Q: What does PBE+D3(BJ) give for WSTe [P-6m2, hexagonal] (P3m1 order with 30% unlike pairs)?
A: The energy per atom referenced to the P-3m1-ordered phase with 10% unlike pairs is 4.713 meV atom⁻¹.